First-principles data

interstitial H in amorphous Ga-Zn oxide (Ga:Zn = 2:1) was studied in DFT (r2SCAN) (remark: a learned potential made the glass; not checked against measurements; the RPA puts such levels lower in energy), where its site-to-site standard deviation of the +1/-1 thermodynamic transition level equals 0.19 eV, its site-to-site variation (standard deviation) of the +1/-1 level, after any energetically favorable hop at each charge equals 0.19 eV and its site-to-site spread (1σ) in the (+1/-1) defect level with only the hydride included in charge state -1 equals 0.20 eV.